First-principles data

- Y2AgAl3 (#166): r2SCAN avg. imaginary dielectric constant from band-to-band transitions (800–2500 nm) 33.0, average 700–1350 nm optical absorption per particle volume for a small spherical nanoparticle in water 6.2 μm² per μm³, average 400–700 nm optical absorption per particle volume for a small spherical nanoparticle in water 18.3 μm² per μm³